Computed values

SnPdSc (F-43m) by MACE-MPA-0 (machine-learned potential) -> volume 22.3 Å³/atom
NaCO2 (P21/c), under uniaxial strain of +1% in the [010] direction, other dimensions fixed by PBEsol -> electron band mass 2.90 m_0